compound & symmetry & system & functional & result \\
\hline
AgCoSe₂ (silver cobalt selenide) & I4̄2d & - & MACE-MPA-0 (machine-learned potential) & bulk modulus 53 GPa \\
Ti₂CrH₂ (titanium chromium hydride) & I4/mmm & - & SevenNet-l3i5 (machine-learned potential) & volume 10.4 Å³ per atom \\
CsTlIn2I4 & P2/m & - & SevenNet-l3i5 (machine-learned potential) & volume 47.9 Å³ per atom \\
LiLa₂CuO₂S₂ & P4̄m2 & - & PBEsol+D3(BJ) & formation energy -2.46 eV per atom \\
CuTl3P2Te2 & P-4m2 & - & PET-MAD-S 1.6 (machine-learned potential) & formation energy -0.02 eV per atom \\
Ti6Si2C & P4/mmm & - & PET-MAD-S 1.6 (machine-learned potential) & volume 14.6 Å³ per atom \\
Zn2InGa & P4/mmm & - & DFT-PBEsol & formation energy 0.11 eV per atom \\
β-germanium nitride & - & ε_biax = -3% in the (101̄0) plane & DFT (r2SCAN) & volume 11.9 Å³ per atom \\